DFT results

rev-vdW-DF2 run on cyclic adsorbate cyclo[C(CF3)CHC(CF3)OSiHO] on a Rh(111) slab finished: Si-H bond length within the adsorbate = 1.48 Å